Computed values

Crystal & Space group & System & Method & Remark & Result \\
\hline
Sc-doped rutile TiO$_{2}$ with 1 Sc replacing Ti and 1 interstitial Li per 16 formula units & - & lowest arrangement found, stress-free, space group P1, the ideal rutile cell's axes a ≤ b & DFT (PBEsol) & not checked against measurements; the rutile cell can't hold a distortion that may lower it & unit cell parameter a 4.601 Å; b-axis lattice constant 4.662 Å; cell length c 2.949 Å; unit-cell volume per formula unit (V/Z) 31.63 Å3; max. cell-angle deviation from 90° 0.2 degrees \\
hydrogenated amorphous SiC with 42 atomic percent hydrogen (simulated as Si$_{40}$C$_{44}$H$_{60}$) & - & reaction Si-Si + CH3OH → Si-OCH3 + H-Si of one molecule with one Si-Si bond, at one 2.39 Å bond picked for a low transition state, with the attacked Si bonded to 2 C and 2 Si, and the leaving Si to 1 H, 2 C and 1 Si at angles of 98°, 116° and 116° to the bond, at the transition state & r²SCAN+rVV10 & the glass is a bond-switching model & imaginary normal-mode frequency with the remainder of the glass matrix immobilized 589 cm^-1; Si(attacked)–Si(leaving) distance 2.95 Å; Si–O_mol distance at the attacked Si 1.92 Å; separation between the incoming molecule's O and the transferred H 1.10 Å; distance between the leaving Si and the transferred H 1.94 Å \\
alpha-gallium nitride & - & boron replacing gallium complexed with indium replacing gallium ($\mathrm{B_{Ga}}$–$\mathrm{In_{Ga}}$), charge 0, C1 symmetry, local vibrational mode: the highest of 7 found about its light atoms & r2SCAN meta-GGA & the defect has a further local mode, which wasn't calculated; may lie within the host's longitudinal optical band & harmonic wavenumber ν̃ 783 cm^-1; harmonic vibrational frequency with the defect's ¹¹B replaced by ¹⁰B 803 cm^-1 \\
ZnO(0001) (wurtzite, hydroxylated, 5.6 bridging OH/nm²) & - & surface O atom (bonded to H and Zn; accepting an H bond from O; 0.6 Å above the adsorbate-free surface's top heavy atom) beside intact adsorbed SiMe3(NMe2), coverage 0.92 per nm² & r²SCAN ΔSCF on r²SCAN+rVV10 geometries & its lab check passed, but had no case like this; the slab has an unscreened polarization field; the slab's own field lowers the top's lines by roughly 0.2 eV against the substrate's; a bond of the surface opens & O 1s BE (vs. E$_{vac}$ of the adsorbate-free surface, one-point calibration to experiment) 533.66 eV; XPS chemical shift of O 1s from the substrate component 0.38 eV; initial-state component of the O 1s binding energy shift with respect to the substrate line -0.74 eV \\
carbon & Fd$\bar{3}$m, #227 & substitutional molybdenum ($\mathrm{Mo_{C}}$), charge +1, spin 1/2, about C2v symmetry, nucleus: C with 3 C at 1.50 to 1.54 Å and 1 Mo at 1.86 Å, 1.86 Å from the atom with the most spin, mean of 2 alike & r²SCAN on HSE06 geometries & - & net unpaired spin inside the atomic Voronoi polyhedron 0.014 electrons \\
outward diffusion of F at the Ru/Si-terminated CsCl-type RuSi(110) surface & - & the most weakly bound atom of an adsorbed layer of 9.6 F atoms/nm² (7 per cell), with the others left on the surface, from its most stable site up to 2.15 Å deep to that on the surface & RPBE on rescaled rev-vdW-DF2 geometries & not checked against measurements; a host atom moved far off its site; metastable, as a structure with a displaced host atom lies over 1 eV lower; the saddle leads to a state with a displaced host atom; not the effective barrier, as the route passes a lower minimum that would trap the atom & transition-state energy relative to the initial state, excluding zero-point energy 0.16 eV \\
a-In-Ga-O (cation ratio In:Ga = 1:1) & - & O atom (bonded to 2 In and 1 Ga; 3.61 Å from the defect) at interstitial H (charge +1; as a hydroxyl; nearest metals In at 2.5 Å, In at 2.6 Å, In at 2.7 Å, Ga at 2.8 Å and Ga at 2.8 Å) & LAK on r²SCAN geometries & such values missed their lab check; a learned potential made the glass; includes a lasting rearrangement of the glass & ¹⁷O quadrupole coupling C_Q (eQV_zz/h) 5.17 MHz \\
bare InP(110) surface & - & neutral N atom on P's site, 1.47 nm² cell & r²SCAN+rVV10 & - & QTAIM charge of the N atom in the top atomic layer -1.44 e; Bader charge of the N atom in the second atomic layer -1.46 e; QTAIM charge of the N atom in the third atomic layer -1.46 e; Bader atomic charge of N in the fourth atomic layer from the surface -1.46 e; q$_{Bader}$(N), sixth atomic layer -1.46 e \\
β-silicon carbide & - & carbon-on-silicon antisite complexed with nitrogen replacing carbon ($\mathrm{C_{Si}}$–$\mathrm{N_{C}}$), 3C polytype, charge 0, spin 1/2, about C3v symmetry, nucleus: C with 4 Si at 1.87 to 1.89 Å, 3.55 Å from the atom with the most spin, mean of 3 alike & PBEsol on HSE06 geometries & - & carbon-13 contact hyperfine coupling 15.3 MHz; dipolar ¹³C hyperfine coupling constant T (A∥ = a$_{iso}$ + 2T) 0.13 MHz; net unpaired spin inside the atomic Voronoi polyhedron 0.002 electrons \\
rhodium silicide & Pnma, #62 & indium diffusion by exchange with a vacancy, on Si's site, paired with a vacancy of Si, axes b < a < c & optB86b-vdW on r²SCAN geometries & the same calculation in r2SCAN missed its lab check & activation energy for diffusion with a frozen-in vacancy concentration 0.92 eV \\
wurtzite Al$_{0.67}$Sc$_{0.33}$N with Hf on 8.33% of the cation sites and C on 8.33% of the anion sites & - & stress-free, one quasi-random Al28Sc16Hf4C4N44 cell, lowest unconstrained path found for polarization reversal in 48 formula units & DFT (PBEsol) & not checked against measurements & polarization switching barrier 35.2 meV per formula unit \\
one O atom on a free-standing hexagonal BN monolayer with two adjacent atoms missing & - & - & HSE06-D3(BJ) on r²SCAN+rVV10 geometries & barely checked against measurements & binding energy E$_{b}$ at the lowest-energy site (with respect to the isolated atom, positive for binding) 9.42 eV; energy relative to ½ O$_{2}$, at its deepest site -6.74 eV; energy relative to an adatom on the pristine sheet, at its deepest site -8.02 eV \\
V_O+H complex in a-SnZnO with Sn:Zn = 1:2 & - & charge 0, with H bonded to Sn at 1.75 Å, and 2.57 Å from the nearest O & r2SCAN meta-GGA & a learned potential made the glass & Bader charge of the hydrogen atom -0.38 e \\
ethanethiol adsorbed on clean TaC(100) & - & coverage 0.78 per nm², intact & vdW-DF2 & - & d$_{min}$(S_ads-Ta_surf) 2.81 Å \\
SnS-type monolayer of Si$_{2}$SSe (Si and S above, Si and Se below) & - & relaxed from a polar start & HSE06 on r²SCAN+rVV10 geometries & not checked against measurements; another form is lower than the polar one & in-plane 2D polarization 620 pC/m; electrostatic potential difference (top vacuum minus bottom vacuum) -0.022 V; cation effective charge over the full polar displacement 4.0 e \\
second transition state for cleavage of the Ge–Si bond in the SiGe cluster model Ge(OH)F$_{2}$-SiH$_{3}$ by OH⁻ in water & - & 3 further explicit waters, etchant at 1 mol/L, associative path; at this point: Ge-Si breaks and H transfer & ωB97M-V/SMD//B3LYP-D4 & - & Wiberg bond order between the central Ge and the leaving Si 0.10; partial charge on the central Ge from IAO population analysis 1.85 e; net atomic charge of the leaving Si from IAO population analysis -0.24 e \\